compound  symmetry  case  method  remark  result
1T-PtSe2 (monolayer, free-standing), defect: Pd adatom  -  -  rev-vdW-DF2  -  stable charge state at midgap Fermi level 0.00 e
In-Ga-O in the amorphous phase (In:Ga at. ratio 2:1)  -  O atom (bonded to 2 In and 1 Ga; 2.83 Å from the defect) at an O vacancy (charge +2; the missing O was bonded to 3 In and 1 Ga; nearest metals Ga at 2.1 Å, In at 2.4 Å, In at 2.6 Å, Ga at 3.2 Å and In at 3.3 Å)  LAK on r2SCAN geometries  such values missed their lab check; a learned potential made the glass  C_Q(¹⁷O) 4.01 MHz
otherwise H-covered Ge(001)-2×1  -  reaction SiHCl3(g) → SiHCl2* + Cl* (dissociative adsorption; SiHCl2 goes to the Ge atom and Cl to the Si atom) at the two atoms of one dimer (bare Ge and bare Si), 2.56 nm² cell  transition-state theory on rev-vdW-DF2//r2SCAN+rVV10  r2SCAN+rVV10 missed its lab check on barriers  log10 of the reaction rate per free site in s⁻¹ from the gas at 1 Torr and 300 °C 0.7; log10 of the reaction rate per free site in s⁻¹ from the gas at 1 Torr and 400 °C 0.8; log10 of the reaction rate per free site in s⁻¹ from the gas at 1 Torr and 500 °C 0.9; log10(k/s⁻¹) from the adsorbed state at 300 °C 8.8; log10(k/s⁻¹) from the adsorbed state at 400 °C 9.2; log10(k/s⁻¹) from the adsorbed state at 500 °C 9.6
gas-phase reaction [Ge(OMe)2]2 → 2 Ge(OMe)2  -  -  CCSD(T)//PBE0-D3(BJ)  not checked against measurements  dissociation enthalpy at 298 K 105.7 kJ mol⁻¹
t-ZrO2 (space group P42/nmc) with 6.25% Si placed in adjacent cation planes in turn, the planes perpendicular to c of the polar phase  -  no external stress, supercell composition Zr30Si2O64  r2SCAN+rVV10  -  ECN of Si 4.0; mean bond length of silicon atoms 1.669 angstrom; ECN of Zr 6.6; mean bond length of zirconium atoms 2.146 angstrom; ECN of O 3.0; mean bond length of oxygen atoms 2.084 angstrom
gas-phase dissociation SnCl4(SMe2)⁺ (in loosely held pieces) → SnCl4 + Me2S⁺  -  -  ωB97M-V//ωB97X-D3(BJ)  not checked against measurements  dissociation energy at 0 K 0.37 eV
GaAs (F-43m) with Se replacing 3.7% of the As atoms (8.1×10²⁰ cm⁻³)  -  regularly spaced neutral dopants, constrained to the pristine r2SCAN cell, no SO coupling  TASK on r2SCAN geometries  the same calculation in HSE06 missed its lab check; the sampled k-points may miss some valleys  optical effective mass of electrons m*_opt 0.223 m_e; unscreened Drude plasma energy 2.24 eV
isolated system of one neutral krypton atom and one neutral thallium atom  -  collision treated classically, repulsive wall only, lowest state found, as a function of relative translational energy  scalar-relativistic CCSD(T)  not checked against measurements  momentum-transfer cross section at 100 eV 5.50 Å²; momentum-transfer cross section at 300 eV 3.47 Å²; momentum-transfer cross section at 1000 eV 1.97 Å²; momentum-transfer cross section at 3000 eV 1.07 Å²
monoclinic zirconia  -  nitrogen-vacancy pair (NO–VO), charge 0, spin 1/2, on the O site with 4 Zr at a mean 2.21 Å and the O site with 3 Zr at a mean 2.09 Å, about C1 symmetry, nucleus: Zr with 5 O at 2.06 to 2.29 Å and 1 N at 2.09 Å, 3.48 Å from the atom with the most spin  PBEsol on HSE06 geometries  -  site spin magnetisation (Voronoi-cell integration) 0.182 electrons
Ga-doped Si (Fd-3m, 3.12 at.% substitutional Ga, 1.5×10²¹ cm⁻³)  -  regularly spaced neutral dopants, constrained to the pristine r2SCAN cell, no SO coupling  TASK on r2SCAN geometries  not checked against measurements  hole Fermi energy (E_v − E_F) with the acceptors replaced by host atoms and their holes compensated by jellium 0.444 eV
zinc-blende gallium phosphide  -  nickel interstitial defect (Ni_i)  r2SCAN with HSE06 band edges  a lower state may be missing; less sure for a partly filled d or f shell  charge-state transition level (+/0) referenced to the VBM 0.47 eV; charge-state transition level (+/0) under the CBM 1.79 eV
wurtzite AlN  P63mc  Ni on Al's site, net spin 2 μB at charge +1 and 3 μB at charge 0  DFT-r2SCAN  such barriers missed their lab check, and real ones can be far lower  ΔE_b for hole capture, q = 0 (classical, from potential energy curves along the configuration coordinate) 0.07 eV
the aqueous cleavage of the Si-Si bond of SiH(OH)-SiH2 in the ring SiH(OH)(SiH2)4 (a cluster model of amorphous silicon) by HF2⁻  -  3 further explicit waters, etchant at 1 mol/L, associative path  ωB97M-V/SMD//B3LYP-D4  this method missed its lab check; the change with temperature is unreliable  free energy of activation ΔG_act (80 °C, max. rise from reactants or any prior minimum) 58.4 kJ mol⁻¹; base-10 logarithm of the per-bond Eyring rate in s⁻¹ at 80 °C and an etchant concentration of 1 mol L⁻¹ 4.2
amorphous HfO2 with 6.7 OH per nm²  -  reaction O-[C6H11]* + MoO2Cl2 → O-MoOCl2(O[C6H11])* at a full inhibitor layer of 3-hexyne (bound by hexyne + H* → C6H11*; 2.5 per nm²), 1.19 nm² cell, gas at 10 Pa  transition-state theory on rev-vdW-DF2//r2SCAN+rVV10  not checked against measurements; from a constrained structure, not a true saddle; one patch of a glass that a learned potential made; with estimated vibrations  lg(r_net / s⁻¹) per site, competing pathways excluded, T = 250 °C -10.9; lg(r_net / s⁻¹) per site, competing pathways excluded, T = 400 °C -8.7; lg(r_net / s⁻¹) per site, competing pathways excluded, T = 550 °C -7.8
clean Si(001)-2×1  -  reaction SbH3(g) → SbH2* + H* (dissociative adsorption) at the two atoms of one dimer (bare Si and bare Si), 2.36 nm² cell  rev-vdW-DF2//r2SCAN+rVV10  r2SCAN+rVV10 missed its lab check on barriers; a lower path may exist  activation energy from the adsorbed state 0.49 eV; relative energy of the transition state (zero = separated reactants) -0.32 eV; reverse activation energy 2.11 eV
B2 ruthenium aluminide  Pm-3m  copper substitutional on aluminum (CuAl)  DFT-PBEsol  not checked against measurements  V_rel -1.5 Å^3; slope of the defect formation energy versus biaxial strain in the (001) plane (tensile positive) 22 meV/%; dE_f/dε (uniaxial stress ∥ [100], tensile ε > 0) 7 meV/%